Computed values

At the HSE level, LaAuSbH [P3m1] shows a theoretical energy gap of 0.53 eV.

At the optB88-vdW level, CsAuCaTe2 [Cmme] shows a formation energy per atom of -1.09 eV/atom.

At the GGA-PBEsol level, tetragonal NbMnGa [I4mm] shows a density ρ of 8.572 g/cm^3, a mean distance to the closest neighbouring atom of 2.566 Å, a cell parameter a of 3.065 Å, a lattice constant c of 8.975 Å and an average distance from the Nb site to its 14 nearest neighbors of 2.821 Å.

At the DFT-LDA level, HfCl2IBr [Pc] (remark: doubtful) shows an effective mass of electrons of 1.70 mₑ.

At the r²SCAN level, orthorhombic CdPb4S2Se3 [Imm2] shows a volume of 35.9 Å3/atom.

According to r²SCAN, Pt3Cu [P4/mmm] has a cell parameter a of 2.746 Å, a lattice constant c of 7.631 Å, a density ρ of 18.72 g/cm^3, a mean distance to the closest neighbouring atom of 2.669 Å and an average distance d_avg from Pt to the 12 nearest atoms of 2.749 Å.

According to GGA-PBEsol, trigonal Ca3Ag2 [P-3m1] has a bulk resistivity × MFP, basal plane of 16.35 10⁻¹⁶ Ω m², a ρλ figure of merit for c-axis transport of 14.96 10⁻¹⁶ Ω m², a Voigt-Reuss-Hill Poisson ratio ν_VRH of 0.340, a v_L (polycrystal) of 3.488 km s⁻¹, a shear sound speed (polycrystalline) of 1.716 km s⁻¹ and a Debye temperature from elastic constants of 187.4 K.

According to optPBE-vdW, hexagonal Ni6Ge2Si [P-62m] (remark: doubtful: it relaxed to a cell whose proportions differ from the given one's by over 8%) has a theoretical energy gap of 0.00 eV.